{"formula": "monoclinic HfO2", "sg": "P21/c", "case": "Ba on Hf's site next to Nb on Hf's site, charge 0, spin 1/2, about C1 symmetry, nucleus: Hf with 7 O at 2.03 to 2.22 Å, 2.17 Å from the atom with the most spin", "xc": "r²SCAN on HSE06 geometries", "remark": "this charge is never the stable one; the isotropic part lacks core polarization", "Hf-177 isotropic HFCC [MHz]": -9.81, "¹⁷⁷Hf anisotropic hyperfine parameter b (A∥ = a + 2b) [MHz]": -0.56}
{"formula": "ordered Hf₀.₅Zr₀.₅O₂", "sg": "#7", "case": "tungsten–hydrogen complex (W_Hf–Hᵢ), polar orthorhombic phase, Hf and Zr in alternate (001) planes, charge +1, spin 1, about C1 symmetry, nucleus: Hf with 7 O at 2.04 to 2.24 Å, 3.42 Å from the atom with the most spin", "xc": "DD-PBE0 on HSE06 geometries", "remark": "hardly checked against measurements for such a metal; the isotropic part lacks core polarization", "Hf-177 isotropic HFCC [MHz]": 9.41, "¹⁷⁷Hf anisotropic hyperfine parameter b (A∥ = a + 2b) [MHz]": 0.42}